DFT results

According to r2SCAN+D3(BJ), Rb4Au2O (010) (C2/m) (4.3-Å-thick slab) has an ionisation energy of 2.3 eV.
At the HSE06 level, V_Cu^{0} in PtCuAl6 (Pmmm) (32-atom supercell, referenced to the pure elements) (remark: doubtful: it includes the strain energy of another functional's geometry) shows a defect formation energy of 0.7 eV.
According to r2SCAN, Au4GaSnSb2 (I4/mmm) has a unit-cell parameter a of 5.635 Å, a lattice parameter c of 11.23 Å, a crystal density of 11.36 g cm⁻³, a mean NN distance of 2.755 Å and a shortest interatomic contact of 2.662 Å.
According to SevenNet-l3i5 (machine-learned potential), Mg2Rh (I4/mmm) has a heat of formation of -0.4 eV/atom.
According to HSEsol, CsRbCa2H6 (Fm-3m) has a calculated electronic band gap of 4.2 eV.
According to PBEsol, a neutral Y vacancy in Mg3Y3PdAuCu (P3) (27-atom cell, from the pure elements) has a defect formation energy of 2.7 eV.
At the PBEsol level, a neutral Sc-on-Ni antisite in ScNi2Au (P4/mmm) (32-atom cell, from the pure elements) shows a defect formation energy of 1.2 eV.
According to r2SCAN+rVV10, V3Cr4 (11-20) (R3m) (6.1-Å-thick slab) has an electronic density of states near the Fermi level (within about 0.2 eV) of 1.195 states/eV per atom.
At the SevenNet-l3i5 (machine-learned potential) level, Ba_i^{0} in Ba3TaSn2O9 (P4/mmm) (30-atom supercell, referenced to the pure elements) shows a defect formation energy of 9.2 eV.
According to HSEsol, Ni substituting for B in Mg3BN3 (P4/mmm) (1 in 4) has a calculated occupied-unoccupied gap of 0.000 eV, a net spin magnetic moment per cell of 1 Bohr magnetons and a maximum site-projected spin moment of 1.238 Bohr magnetons.
According to LDA, ZnInGeAs3 (010) (Cm) (8.2-Å-thick slab) has an ionisation energy of 5.1 eV.
According to r2SCAN, a slab model of the (001) surface of ScSe2 (with a thickness of about 10 Å) has an electron affinity (EA) of 4.2 eV.
According to PBEsol, Ba3SrIr8Cu2Sb6 (Fmm2) has an electronic density of states near the Fermi level (within about 0.4 eV) of 0.561 states/eV per atom and an enthalpy of mixing ΔH_mix from the P-4m2 end members Sr2Ir4CuSb3 and Ba2Ir4CuSb3 of 0.249 meV per atom.
According to r2SCAN, AuPO4 (C2/c) has an average distance between P and its 4 nearest neighbours of 1.543 Å.
According to PET-OMat-S (machine-learned potential), a neutral P vacancy in Y2InP (R-3m) (28-atom cell, from the pure elements) has a defect formation energy of 3.8 eV.
According to HSE06, a slab model of the (001) surface of NbV6Mo2 (≈9-Å-thick layer with the outermost V substituted by Ti, indices in the ordered crystal's lattice basis) has a calculated electronic band gap of 0.0 eV.
At the PBEsol level, Hf5Si3 (P63/mcm) shows an electronic density of states near the Fermi level (within about 0.4 eV) of 0.485 states/eV per atom.
At the r2SCAN level, a neutral Rh-on-Au antisite in Nb6RhAu (Pm-3) (32-atom cell) shows an electronic density of states near the Fermi level (within about 0.4 eV) of 0.965 states/eV per atom.
At the HSE06 level, the (111) surface of Mg6Si2N (Fm-3m) (9.8 Å film) shows an electron affinity (EA) of 3.5 eV.
According to PBEsol, a (110) film of Ru4RhAl5 (about 9 Å thick ({310} on the underlying cubic axes)) has a vacuum work function of 4.3 eV.
At the SevenNet-0 (machine-learned potential) level, InCuGa2O4 (P-6m2) shows a single-crystal elastic constant C44 of 19.26 GPa, a VRH Poisson's ratio of 0.349, a polycrystalline longitudinal elastic wave velocity v_l of 5.235 km s⁻¹, a transverse wave speed c_T in a polycrystalline solid of 2.524 km s⁻¹ and a Debye temperature derived from elastic moduli of 362.5 K.
At the HSE06 level, SrAuBiSe3 (P21/m) shows a calculated occupied-unoccupied gap of 0.000 eV.
According to HSE12s, Sr3Mg2Au3Sn (Amm2) has a calculated electronic band gap of 0.0 eV.
According to BEEF-vdW, Te substituting for As in In6P3As2Sb (P1) (1 in 6) has a calculated occupied-unoccupied gap of 0.000 eV.